Computed values

[r2SCAN+rVV10] bare CoSi2(111), ending in a Si-Co-Si trilayer, MoF6 adsorbed, 1.10 nm² cell (remark: includes a rearrangement of the surface; the adsorbed molecule has a nearly broken bond): shortest F–Si distance between the molecule and the surface (F in the molecule, Si in the surface) = 1.69 angstrom, maximum Mo-F bond elongation upon adsorption = 23 %, q_Bader of the adsorbed molecule = -2.00 e